{"formula": "NiRu3Cu8", "sg": "P-3m1", "case": "on the lattice of Co3NiCu8", "xc": "r²SCAN", "density of states within about 0.4 eV of the Fermi level [states/eV per atom]": 0.628}
{"formula": "Ti2NbWAl2", "sg": "I4mm", "xc": "r²SCAN", "density of states within about 0.4 eV of the Fermi level [states/eV per atom]": 0.649, "highest zone-centre vibration of the computed cell [cm⁻¹]": 343.8, "energy of mixing from Ti3WAl2 and Nb3WAl2 in the P4/mmm structure [meV/atom]": -4.864}
{"formula": "Si13C", "sg": "I-4m2", "xc": "GGA-PBEsol", "density of states within about 0.4 eV of the Fermi level [states/eV per atom]": 0.070, "shear modulus (Hill average) [GPa]": 62.56, "Young's modulus (Hill average) [GPa]": 155.6, "elastic constant C11 [GPa]": 185.5, "elastic constant C12 [GPa]": 49.09, "elastic constant C13 [GPa]": 68.40}
{"formula": "Ti3CoIr2Al6", "sg": "Cmmm", "case": "at 15 GPa", "xc": "GGA-PBEsol", "density of states within about 0.4 eV of the Fermi level [states/eV per atom]": 0.600}
{"formula": "Sr2Sc2InGa", "sg": "Imma", "xc": "optPBE-vdW", "density of states within about 0.4 eV of the Fermi level [states/eV per atom]": 0.761, "energy of mixing from SrScIn and SrScGa in the P4/nmm structure [meV/atom]": 5.998}
{"formula": "La6Te4SO", "sg": "C2/m", "xc": "r²SCAN", "density of states within about 0.4 eV of the Fermi level [states/eV per atom]": 0.573}
{"formula": "Ti2MoZr6N3", "sg": "C2/m", "case": "-2% uniaxial strain along [010]", "xc": "GGA-PBEsol", "density of states within about 0.4 eV of the Fermi level [states/eV per atom]": 0.729, "energy relative to the unstrained cell [meV/atom]": 2.742, "uniaxial stress, positive in tension [GPa]": -2.540}
{"formula": "ordered LaP0.5Sb0.5", "sg": "R-3m", "xc": "LDA", "density of states within about 0.4 eV of the Fermi level [states/eV per atom]": 0.240}